Computed values

We ran rev-vdW-DF2 on the reaction cyclo[CH2CH2CH2CH2CH2CH]* → cyclo[CH2CH2CH2CH2CHCH]* + H* on Si-terminated hexagonal MoSi2(10-11) (remark: not checked against measurements) and found that its ΔE_rxn (species adsorbed separately) is -0.13 eV.
When the loss of one F atom from adsorbed SiFCH3 to the Ni/Si-terminated NiSi(111) surface, leaving SiCH3* and F* is calculated with r²SCAN+rVV10//rev-vdW-DF2 (remark: not checked against measurements), the ΔE_rxn (species adsorbed separately) is -1.06 eV.
We ran r²SCAN+rVV10 on the reaction HfCp(NMe2)3 → C11H22HfN3* + H* (by C-H scission; HfCp(NMe2)3 = (cyclopentadienyl)tris(dimethylamido)hafnium) at a full inhibitor layer of benzotriazole (bound by benzotriazole → C6H5N3*; 1.9 per nm²), less one molecule per cell, on bare Ru(0001) (1.57 nm² cell) (remark: not checked against measurements) and found that its reaction energy from the separated reactants to the adsorbed products is -2.25 eV.
When the reaction MoO2(C2H4)Br* → MoO2Br* + C2H4* on Mo(110) is calculated with optB88-vdW//rev-vdW-DF2 (remark: this method puts whole depositions too far uphill), the ΔE_rxn (species adsorbed separately) is -0.22 eV.
We ran optB88-vdW//rev-vdW-DF2 on CHNH* → HCN* + H* on the Si-terminated CoSi2(111) surface (remark: not checked against measurements) and found that its ΔE_rxn (species adsorbed separately) is 0.26 eV.
We ran r²SCAN+rVV10//rev-vdW-DF2 on the reaction TaCpN* → TaN* + (Cp)* on N-terminated ε-TaN(10-11) (remark: this method puts whole depositions too far uphill) and found that its ΔE_rxn (species adsorbed separately) is 0.65 eV.
When the loss of one F atom from adsorbed AlClF to the Al/Rh-terminated RhAl(110) surface, leaving AlCl* and F* is calculated with RPBE//rev-vdW-DF2 (remark: this method puts whole depositions too far uphill), the ΔE_rxn (species adsorbed separately) is 0.57 eV.
When AlHI* → AlI* + H* on the Al-terminated Al3Ti(110) surface is calculated with RPBE//rev-vdW-DF2 (remark: this method puts whole depositions too far uphill), the ΔE_rxn (species adsorbed separately) is 0.10 eV.